Simulation summary

r²SCAN with HSE06 band edges run on monoclinic Ca2P2S6 (space group P21/c, #14), S vacancy, 4e (0.27, 0.69, 0.95) (remark: further charges may be stable) finished: N_unpaired (q = +2) = 0.00, N_unpaired (q = +1) = 1, N_unpaired (q = 0) = 0.00
r²SCAN with HSE06 band edges run on sinoite (Si2ON2), As incorporated on the N sublattice (remark: further charges may be stable) finished: N_unpaired (q = +2) = 0.00, N_unpaired (q = +1) = 1, N_unpaired (q = 0) = 0.00, N_unpaired (q = -2) = 0.00
r²SCAN+rVV10 with HSE06 band edges run on orthorhombic C5H5AgClN3O3 (space group P21212, #18), H vacancy, 4c lattice site at (0.26, 0.53, 0.7) in reduced coordinates finished: N_unpaired (q = 0) = 1, N_unpaired (q = -1) = 0.00
r²SCAN with HSE06 band edges run on tetragonal BaHfN2 (space group P4/nmm, #129), Nb incorporated on the Hf sublattice finished: N_unpaired (q = +1) = 0.00, N_unpaired (q = 0) = 1